compound, system, theory, remark, result
"H-transfer step from adsorbed CHCHC(O)CHCCHC to the Ru(0001) surface, CHCHC(O)CHCCHC* → CCHC(O)CHCCHC* + H*", -, optB88-vdW//rev-vdW-DF2, not checked against measurements, energy of reaction with all species adsorbed separately -0.32 eV
dissociation of adsorbed SiF4 into adsorbed SiF3 and F on Si-precovered Mo(110) (14.3 Si atoms per nm²), slab cell with a surface area of 1.12 nm², optB88-vdW//rev-vdW-DF2, not checked against measurements, energy of reaction with all species adsorbed separately -0.16 eV
"H-transfer step from adsorbed WO2(C2H5)Cl to the W(110) surface, WO2(C2H5)Cl* → WO2(C2H4)Cl* + H*", -, optB88-vdW//rev-vdW-DF2, this method puts whole depositions too far uphill, energy of reaction with all species adsorbed separately -0.57 eV
"H-transfer step from adsorbed CHCHCHCHCO to the Rh(111) surface, CHCHCHCHCO* → CCHCHCHCO* + H*", -, RPBE//rev-vdW-DF2, not checked against measurements, energy of reaction with all species adsorbed separately 0.07 eV
OH-covered a-SiO2 with 4.1 OH nm⁻², "reaction O-H* + O-Hf(MeCp)2(OMe)* → (O)2Hf(MeCp)2* + MeOH (later ligand exchange; following O-H* + Hf(MeCp)2Me(OMe) → O-Hf(MeCp)2(OMe)* + CH4; the grafted Hf is bonded to one O of the surface), in-plane supercell area 1.45 nm²", rev-vdW-DF2//r2SCAN+rVV10, not checked against measurements; one patch of a glass that a learned potential made, "reaction energy with products at infinite separation 1.01 eV; E_rxn to the isolated products, best site sampled 0.61 eV; pre-desorption reaction energy (to adsorbed products) 0.65 eV; energy cost of desorbing the gaseous product from the surface 0.36 eV"
C6H6* dissociation to cyclo[CCHCHCHCHCH]* and H* over Cu(111), -, optB88-vdW//rev-vdW-DF2, not checked against measurements, energy of reaction with all species adsorbed separately 1.04 eV